Calculated properties

Calculations on the in-layer Co interstitial defect in free-standing ML 2H-WSe2 with dielectric-dependent range-separated hybrid r2SCAN (remark: the same atoms are lower as another defect; such values missed their lab check) yield a (0/+1) defect level above the top of the valence band of 0.24 eV, a donor ionization energy (0/+1) of 2.34 eV, an ε(+1/0) vs. vacuum of -5.53 eV, an acceptor ionization energy (−1/0) of 1.62 eV, a (−1/0) defect level below the bottom of the conduction band of 0.95 eV and an ε(0/-1) vs. vacuum of -4.14 eV.
Calculations on gaseous Ti(OEt) (name: ethoxotitanium) with ωB97M-V//ωB97X-D3(BJ) (remark: not checked against measurements) yield a vertical photodetachment energy of the anion of 0.84 eV.